1. zircon-type ZrSiO4, N dopant on an O site neighboring a missing O atom, in its lowest form at each charge: DD-r2SCAN (remark: not checked against measurements) lowest principal value of the elastic dipole tensor for q = -1, EF = E_VBM (positive = expansive) -3.2 eV, elastic dipole P_mid (intermediate eigenvalue, positive for outward expansion of the crystal), charge -1, EF = VBM 0.2 eV, largest elastic dipole eigenvalue at charge -1, Fermi energy at the valence-band maximum (positive if the lattice expands) 1.0 eV
2. ordered Hf0.5Zr0.5O2 (#7), Sc dopant on a Hf site neighboring a H interstitial defect, an ordered alloy, in its lowest form at each charge: DD-r2SCAN (remark: the supercell may bias an open shell's anisotropy; not checked against measurements) lowest principal value of the elastic dipole tensor for q = +1, EF = E_VBM (positive = expansive) -3.3 eV, elastic dipole P_mid (intermediate eigenvalue, positive for outward expansion of the crystal), charge +1, EF = VBM 5.0 eV, largest elastic dipole eigenvalue at charge +1, Fermi energy at the valence-band maximum (positive if the lattice expands) 7.3 eV